Relaxed structures from a DFT study of a Ge vacancy near the interface of SiO2 on Si0.75Ge0.25(110) strained to Si

They can include metastable forms and reference structures, such as a clean host or a free molecule. Learned potentials proposed many of the starting structures, and made any amorphous part.

A periodic cell (Ge47H12O146Si256, charge -3, net moment 1 μB), relaxed in HSE06:
461
Lattice="10.8886 11.5491 0 -10.8886 11.5491 0 -0.1192 0.8476 31.2664" pbc="T T T"
Si 1.508 4.099 0.557
Si -2.929 6.083 0.646
Si 1.506 15.644 0.568
Si -2.92 17.633 0.64
Si 2.863 6.043 0.688
Si 1.462 7.902 0.667
Si -8.159 9.884 0.745
Si 2.726 9.882 0.741
Si -9.389 11.874 0.654
Si 1.495 11.871 0.658
Si -2.951 13.72 0.661
Si 7.934 13.719 0.67
Si 2.856 17.59 0.7
Si 1.464 19.456 0.681
Si -2.831 9.944 0.819
Si 8.065 9.944 0.821
Si -7.988 13.759 0.801
Si 2.9 13.754 0.805
Si -4.187 8.038 0.859
Si 6.71 8.038 0.858
Si -4.265 11.779 0.873
Si 6.626 11.775 0.884
Si -4.203 15.691 0.858
Si 6.68 15.689 0.866
Si -0.001 0.307 2.527
Si -1.395 2.208 2.484
Si 0.015 4.128 2.467
Si -1.402 6.027 2.479
Si -0.003 11.855 2.53
Si -1.396 13.756 2.476
Si 0.015 15.673 2.476
Si -1.4 17.575 2.479
Ge 0.009 7.955 2.583
Si -1.359 9.928 2.63
Ge 0.01 19.503 2.592
Si -1.354 21.479 2.633
Si 4.023 6.049 2.725
Si -6.902 9.909 2.728
Si 3.984 9.905 2.726
Si 4.018 17.597 2.735
Ge -5.5 7.994 2.815
Ge 5.393 7.996 2.812
Si -5.544 11.801 2.803
Si 5.34 11.799 2.81
Si -6.841 13.735 2.809
Si 4.041 13.732 2.818
Ge -5.483 15.68 2.834
Ge 5.399 15.676 2.84
Si 1.278 4.165 4.502
Si -2.692 6.046 4.513
Si -2.727 13.745 4.48
Si 8.154 13.746 4.488
Si 1.271 15.712 4.518
Si -2.688 17.594 4.514
Si 2.663 6.051 4.616
Si 1.291 7.945 4.628
Ge -2.708 9.907 4.62
Ge 8.181 9.908 4.619
Si -9.658 11.822 4.562
Si -4.107 11.844 4.634
Si 1.222 11.818 4.569
Si 6.778 11.842 4.641
Si 2.659 17.595 4.628
Si 1.291 19.493 4.636
Si -4.07 7.946 4.694
Si 6.822 7.945 4.692
Ge -8.25 9.903 4.666
Ge 2.637 9.905 4.666
Ge 2.6 13.75 4.673
Ge -8.281 13.753 4.665
Si -4.03 15.68 4.682
Si 6.853 15.683 4.688
Si -0.042 0.244 6.529
Ge -1.431 2.169 6.502
Ge -0.026 4.154 6.511
Si 4.078 6.043 6.516
Si -1.401 6.091 6.484
Si -0.049 11.793 6.537
Ge -1.441 13.715 6.502
Ge -0.031 15.695 6.529
Si -1.401 17.637 6.49
Si 4.068 17.591 6.532
Si -5.463 7.968 6.593
Si -0.035 7.982 6.567
Si 5.43 7.973 6.59
Si -6.807 9.9 6.586
Si -1.389 9.888 6.605
Si 4.077 9.899 6.592
Si -5.429 11.805 6.579
Si 5.451 11.809 6.583
Ge -6.81 13.758 6.608
Ge 4.063 13.758 6.622
Si -5.417 15.698 6.577
Si 5.46 15.695 6.579
Si -0.035 19.527 6.573
Si -1.383 21.44 6.601
Ge -2.778 6.063 8.443
Si 1.338 4.108 8.492
Ge 2.718 6.056 8.489
Si 1.333 8 8.49
Si 6.74 8.006 8.546
Si -8.149 9.871 8.523
Si -2.755 9.895 8.524
Si 2.727 9.883 8.525
Si 8.133 9.901 8.516
Ge -9.54 11.818 8.486
Si -4.102 11.819 8.508
Ge 1.32 11.817 8.51
Si 6.775 11.818 8.518
Si -2.761 13.735 8.5
Si 8.111 13.74 8.488
Si -4.117 15.643 8.513
Si 1.309 15.651 8.531
Si 6.756 15.652 8.518
Ge -2.768 17.609 8.454
Ge 2.699 17.591 8.503
Si 1.332 19.548 8.497
Si -4.16 8.003 8.553
Si -8.181 13.772 8.551
Si 2.682 13.769 8.56
Si -1.401 2.189 10.403
Si -0.012 4.087 10.417
Ge -1.342 6.069 10.412
Si 4.093 6.075 10.439
Si 0.012 8.035 10.442
Si -1.383 9.916 10.437
Ge -1.346 17.596 10.436
Si 0.011 19.562 10.45
Si -1.377 21.447 10.425
Si -0.037 23.368 10.448
Si -5.49 7.968 10.508
Si 5.414 7.997 10.496
Si -6.842 9.873 10.484
Si 4.005 9.867 10.505
Ge -5.449 11.819 10.49
Si -0.058 11.848 10.478
Ge 5.373 11.822 10.469
Si -1.474 13.73 10.469
Si -6.855 13.751 10.471
Si 3.963 13.755 10.512
Si -0.044 15.592 10.46
Ge -5.439 15.669 10.502
Ge 5.385 15.669 10.48
Si 4.024 17.618 10.487
Si 1.335 4.101 12.349
Si 8.123 13.746 12.323
Ge -2.763 6.065 12.393
Ge 2.687 6.073 12.355
Si -4.138 8.019 12.437
Si 1.314 8.025 12.41
Si 6.748 7.977 12.438
Si -8.171 9.895 12.424
Ge -2.724 9.933 12.419
Si 2.65 9.947 12.44
Ge 8.151 9.897 12.394
Si -9.529 11.805 12.356
Si 6.767 11.838 12.412
Si -4.009 11.948 12.404
Si -8.191 13.736 12.396
Si 2.598 13.724 12.427
Si -4.008 15.535 12.414
Si 6.774 15.649 12.418
Ge 2.575 17.534 12.404
Ge -2.763 17.575 12.421
Si 1.31 19.565 12.421
Si 1.226 11.821 12.466
Si 1.141 15.571 12.504
Si -2.49 13.747 12.598
Ge -1.358 2.219 14.241
Si 0.012 4.162 14.283
Ge 4.141 6.046 14.319
Si -1.343 6.083 14.301
Si -0.035 8.014 14.34
Si -5.391 11.848 14.307
Si 5.395 11.838 14.323
Si -6.781 13.726 14.284
Si 4.018 13.725 14.308
Si -5.393 15.617 14.312
Si 5.398 15.621 14.32
Si -1.321 17.549 14.32
Ge 4.08 17.622 14.331
Ge 0.017 23.323 14.335
Si -5.468 8.038 14.383
Si 5.419 8.049 14.386
Si -1.329 9.949 14.369
Si 4.016 9.926 14.382
Si -6.813 9.956 14.374
Ge -0.288 12.141 14.371
Si -0.324 15.401 14.419
Si -0.038 19.501 14.352
Si -1.397 21.399 14.373
Ge -2.245 13.864 15.835
Si 1.482 4.101 16.123
Si 1.388 15.641 16.09
Si 2.748 6.04 16.242
Ge -2.814 6.08 16.179
Si -2.789 9.947 16.212
Si 8.074 9.922 16.249
Si 1.293 11.845 16.242
Si 6.75 11.836 16.243
Si -3.938 11.979 16.157
Si -8.08 13.724 16.224
Si -4.001 15.572 16.199
Si 6.743 15.657 16.232
Ge -2.812 17.629 16.177
Ge 1.326 7.978 16.329
Si -8.155 9.932 16.344
Si -9.506 11.858 16.304
Si 2.724 13.715 16.255
Ge 8.194 13.755 16.252
Si 2.7 17.552 16.259
Ge 1.323 19.526 16.346
Si 6.69 8.035 16.38
Si -4.184 8.06 16.368
Si 2.688 9.959 16.358
Si 0.201 4.208 18.028
Si -1.358 5.954 18.026
Si -1.353 17.477 18.024
Si -1.206 2.338 18.143
Si -1.463 10.01 18.126
Si -5.317 11.836 18.085
Si -6.705 13.733 18.143
Si -1.184 13.898 18.057
Si -5.356 15.642 18.134
Si 0.232 15.745 18.065
Si -1.463 21.534 18.146
Si 4.09 5.956 18.152
Si -0.222 8 18.203
Si -0.004 11.846 18.211
Si 5.438 11.802 18.195
Si 4.108 13.741 18.172
Si 5.452 15.66 18.195
Si 4.044 17.544 18.176
Si -0.225 19.527 18.226
Si -0.011 23.376 18.218
Si -5.6 7.965 18.329
Si 5.275 7.955 18.34
Si -6.823 10.037 18.312
Si 3.982 9.978 18.353
O -2.287 14.286 19.24
O -2.252 5.502 19.348
H -7.596 13.715 19.342
H 3.226 13.742 19.378
O 8.671 14.305 19.383
O -2.253 17.045 19.35
O 1.048 4.347 19.456
O 3.197 5.876 19.539
O -2.324 10.115 19.547
O 8.549 10.147 19.544
O -4.426 11.73 19.479
O 6.417 11.728 19.528
O 6.413 15.653 19.549
O 1.069 15.922 19.5
O -10.009 11.62 19.593
O 0.839 11.605 19.623
O -4.484 15.668 19.55
O 3.166 17.524 19.573
O 3.11 10.275 19.746
O -7.68 10.398 19.702
O -4.799 7.692 19.777
O 6.092 7.69 19.779
Si -2.904 4.129 19.901
Si -2.899 15.648 19.856
Si 1.949 5.325 20.379
Si -3.444 10.871 20.413
Si 7.43 10.873 20.437
Si 1.945 16.916 20.419
Si 0.304 7.926 20.469
Si -9.053 10.699 20.516
Si 0.34 19.514 20.486
Si 1.753 10.66 20.551
O 1.099 6.58 20.934
O 1.193 20.826 20.914
O 1.052 9.272 20.997
O 1.069 18.146 20.992
H -1.001 7.899 21.158
H -0.945 19.592 21.21
Si -4.765 8.213 21.293
Si 6.127 8.2 21.297
O -4.22 9.733 21.273
O 6.683 9.716 21.292
O -2.566 15.594 21.426
O -2.637 4.131 21.476
O -2.81 11.903 21.494
O 8.074 11.908 21.503
O 2.468 4.506 21.667
O 2.508 16.102 21.693
O -8.916 11.483 21.922
O -6.236 8.239 21.995
O 4.658 8.236 21.998
O 1.936 11.45 21.954
O -3.89 7.242 22.28
O -3.891 18.77 22.276
O -5.954 15.53 22.549
O -7.8 13.659 22.599
O 3.056 13.664 22.569
O 4.948 15.504 22.581
Si -7.547 15.247 22.721
Si 3.348 15.245 22.732
Si -2.175 4.596 22.923
Si -2.16 16.124 22.869
O -1.703 17.685 22.95
O -1.712 6.153 23.01
Si -3.203 12.38 22.978
Si 7.703 12.37 22.999
O 6.601 13.539 23.037
O -4.303 13.552 22.995
Si -8.812 12.528 23.14
Si 2.064 12.53 23.139
O -0.937 3.71 23.438
O -0.933 15.261 23.45
Si -2.784 7.28 23.476
Si -2.767 18.802 23.453
O 0.7 1.684 23.634
Si -6.421 8.344 23.594
Si 4.486 8.347 23.598
O 0.679 13.212 23.639
Si -4.814 14.968 23.56
Si 6.083 14.951 23.603
O -2.454 8.871 23.659
O -3.527 15.93 23.74
O -2.432 20.39 23.65
O -3.526 4.368 23.81
O 7.044 11.137 23.776
O -3.874 11.159 23.764
O -1.881 12.823 23.772
O 9.032 12.814 23.776
O -7.655 9.292 23.973
O 3.284 9.336 23.973
H 0.451 9.612 24.132
Si -0.685 2.29 24.169
O 4.108 6.889 24.208
Si -0.7 13.835 24.171
O 4.117 18.427 24.21
O 2.941 4.072 24.257
O -5.05 8.915 24.252
O 5.87 8.889 24.255
O 2.941 15.595 24.272
Si -3.649 9.715 24.398
Si 7.271 9.688 24.399
O -8.218 11.777 24.453
O 2.668 11.79 24.453
H 0.432 20.709 24.726
O 0.811 21.579 24.844
O -3.062 6.856 25.039
O 0.862 9.877 24.954
Si -8.484 10.264 24.962
Si 2.431 10.273 24.974
O -5.537 14.842 25.016
O -3.023 18.374 25.02
O 5.348 14.821 25.051
Si -6.981 15.364 25.537
Si 3.902 15.35 25.556
Si 3.6 6.706 25.737
Si 3.615 18.253 25.742
O -0.778 2.546 25.777
O -0.782 14.079 25.782
O 2 6.941 25.851
O 2.012 18.508 25.864
O -3.282 9.945 25.955
O 7.639 9.915 25.957
O -0.615 7.129 26.145
O -0.587 18.689 26.14
O -1.861 4.876 26.336
O 4.02 5.246 26.291
Si -2.096 6.474 26.285
O -1.819 16.425 26.345
O 4.011 16.789 26.299
Si -2.07 18.018 26.279
H 6.687 12.24 26.449
O -7.989 10.031 26.494
O 2.916 10.073 26.509
H -4.232 12.264 26.475
O 3.268 14.245 26.531
O -7.611 14.25 26.508
O -6.512 7.842 26.582
O 4.353 7.85 26.58
Si 0.799 7.064 26.92
Si 0.816 18.59 26.945
Si -1.427 3.449 26.954
Si -4.105 10.899 26.985
Si 6.809 10.88 26.973
Si -1.419 14.987 26.96
O 5.362 10.241 27.191
O -5.552 10.258 27.204
Si -6.799 9.271 27.283
Si 4.095 9.28 27.284
O -2.78 7.036 27.635
O -2.759 18.586 27.624
O 8.15 14.347 27.661
O -2.743 14.354 27.654
O -9.488 12.877 27.813
O 1.396 12.868 27.824
O 0.888 5.814 27.922
O 1.011 8.341 27.872
Si -8.218 13.861 27.94
O 0.897 17.328 27.921
O 1.013 19.869 27.896
Si 2.669 13.844 27.962
O -0.39 3.624 28.185
O -0.386 15.148 28.198
O -3.378 10.907 28.425
O 7.523 10.907 28.419
O -0.997 12.043 28.581
O 9.902 12.045 28.579
O 2.191 3.666 28.687
O -1.191 9.448 28.738
O 2.192 15.195 28.72
O -1.182 21 28.74
Si 0.809 4.495 28.818
O -7.024 8.881 28.841
O 3.875 8.897 28.844
O -7.123 13.077 28.838
Si 0.808 16.02 28.836
O -3.498 4.956 28.943
O 3.767 13.06 28.853
O -3.492 16.514 28.932
Si -3.47 6.553 29.006
Si -10.313 12.136 28.983
Si 0.563 12.133 28.993
Si -3.42 14.919 29.015
Si 7.472 14.91 29.022
Si -3.459 18.111 28.996
O -4.981 7.133 29.097
Si 0.374 9.197 29.064
O 1.132 10.626 29.145
Si -1.942 10.831 29.108
Si 8.955 10.837 29.109
O -4.944 14.417 29.105
O 5.949 14.401 29.112
O -4.968 18.698 29.083
Si 0.381 20.749 29.075
O 1.143 22.176 29.131
Si -6.128 7.989 29.861
Si 4.772 7.996 29.856
Si -6.081 13.643 29.935
Si 4.811 13.63 29.945
O -2.586 6.99 30.302
O -2.572 14.483 30.333
O 8.319 14.479 30.344
O -2.577 18.545 30.295
O 0.57 4.856 30.374
O -10.191 12.879 30.413
O 0.685 12.881 30.421
O 0.563 16.403 30.385
O 0.507 8.521 30.521
O 0.506 20.083 30.535
O 3.781 6.999 30.659
O -2.056 10.92 30.707
O 8.837 10.929 30.707
O 3.769 18.545 30.667
O -5.372 12.483 30.802
O 5.52 12.471 30.813
O -5.374 8.997 30.867
O 5.525 9.001 30.866
H -7.333 10.753 30.871
H 3.554 10.754 30.87
O -6.904 14.616 30.925
O 3.99 14.606 30.935
H -5.292 16.577 31.004
H 5.589 16.572 31.013
